Simulation summary

compound  symmetry  case  method  remark  largest single-site spin moment (m_max) [μB]
1T-VSe2  -  -  HSEsol  -  1.312
CrBr2  P42/mnm, no. 136  -  hybrid DFT (HSE06)  -  3.730
Be3Mn4Si3O12Se  P-43n, no. 218  -  HISS  not the ground state  4.358
Hf4S2Se5Te  Pm, no. 6  neutral Se-site vacancy (site 2 of 5), 48-atom supercell  DFT-PBEsol  -  0.000
MnZn2N3  Cmc21, no. 36  -  HSE03  not the ground state  1.975
CuInGeO4  Cc, no. 9  Cr atom occupying a Ge lattice site, on 1 of 4 sublattice sites  DFT-PBEsol  doubtful: differences from other cells or methods may come from unequal k-meshes, smearings or other settings  1.543
CrPS3Te  C2/m, no. 12  2D form, number of layers: 2  r²SCAN+rVV10  -  2.889
NiC4N2H8O4  C2/m  -  vdW-DF  -  1.562